DFT results

the study of doping limits (r²SCAN, against HSE06's band edges) predicts that BeGeN2 [#115] has a p-type doping limit above the VBM of 1.05 eV and an upper limit of the Fermi level under n-type doping, measured down from the CBM of 1.21 eV.
the study of doping limits (r²SCAN+rVV10, against HSE06's band edges) predicts that Ruddlesden-Popper Ba2SnO4 has a p-type doping limit above the VBM of 0.65 eV and an upper limit of the Fermi level under n-type doping, measured down from the CBM of -0.02 eV.